Calculated properties

Compound  Symmetry  Theory  Result
Ba$_3$In$_4$Sn$_2$  C2/m, monoclinic  r2SCAN  enthalpy of formation -0.67 eV/atom
C8N4S3  P21/c  r2SCAN+rVV10  n(C 2p) per atom summed over filled states 2.4; occupied C 2p band center relative to the valence band maximum -5.61 eV; n(N 2p) per atom summed over filled states 3.4; occupied N 2p band center relative to the valence band maximum -3.79 eV; n(S 3p) per atom summed over filled states 3.6; occupied S 3p band center relative to the valence band maximum -3.89 eV
Ca2H3Cl  P-3m1  r2SCAN  in-plane (ab) electron effective mass 0.70 mₑ; effective mass of electrons along the crystallographic c axis 0.54 mₑ
Nb5Ru6Cu  Immm  r2SCAN  CIELAB lightness 82; CIE a* -1; CIE b* -1; chroma (C*$_{ab}$) 2
C$_{19}$H$_{16}$AuClN$_2$  Cc, monoclinic  r2SCAN + SOC  r2SCAN band gap with spin-orbit coupling 3.02 eV
Hf$_4$AuC$_2$  Cmcm, orthorhombic  r2SCAN  CIELAB lightness 70; CIE a* 7; CIE b* 3; chroma (C*$_{ab}$) 8
Y4C2TeS  P-6m2  HSE06  theoretical E$_{gap}$ 0.00 eV
Y6SnSb2Te3  C2/m  r2SCAN+rVV10  product of resistivity and electron mean free path along the least favourable axis 27.7 ×10⁻¹⁶ Ω m²
MnNiP$_4$  P2/m, monoclinic  r2SCAN  enthalpy of formation -0.42 eV/atom
KLaPuBr$_6$  P$\bar{3}$1c, trigonal  r2SCAN+U  Pu spin moment magnitude (with SOC) 5.35 Bohr magnetons; total spin moment M$_{spin}$ with spin–orbit coupling (SOC) 5.86 μB per formula unit
CsLuS$_2$  P6$_3$/mmc, hexagonal  r2SCAN+rVV10  electric field gradient (EFG) V$_{zz}$ at cesium nuclei -19.8 ×10²¹ V/m²; (V$_{xx}$ − V$_{yy}$)/V$_{zz}$ at the Cs site 0.00; magnitude of C$_Q$(Cs) 1.64 MHz; Cs NQR frequency ν$_{NQR}$ (highest line) 0.352 MHz; electric field gradient (EFG) V$_{zz}$ at lutetium nuclei 4.74 ×10²¹ V/m²; (V$_{xx}$ − V$_{yy}$)/V$_{zz}$ at the Lu site 0.00
PuAmO$_3$  Pnma, orthorhombic  r2SCAN+U  μ_0M_s 1.64 T; Fermi-level spin polarization 100 %
Sc2Pd9Au  P4/mmm  r2SCAN  n(Sc 3d) per atom summed over filled states 1.7; scandium 3d band centre (filled states only, Fermi level at zero) -2.63 eV; n(Pd 4d) per atom summed over filled states 9.3; palladium 4d band centre (filled states only, Fermi level at zero) -2.59 eV; n(Au 5d) per atom summed over filled states 9.7; gold 5d band centre (filled states only, Fermi level at zero) -4.05 eV
TaV$_2$Ga  P4/mmm, tetragonal  r2SCAN  CIELAB lightness 79; CIE a* -2; CIE b* 5; chroma (C*$_{ab}$) 5
Li$_8$La$_7$Ge$_{10}$  Cmmm, orthorhombic  r2SCAN  volume-normalized absorption cross section of a small nanosphere in water (400–700 nm) 12 μm²/μm³; volume-normalized absorption cross section of a small nanosphere in water (700–1350 nm) 5.3 μm²/μm³
Sr$_6$YGa(BO$_3$)$_6$  R$\bar{3}$, rhombohedral  r2SCAN  average electron effective mass 0.55 mₑ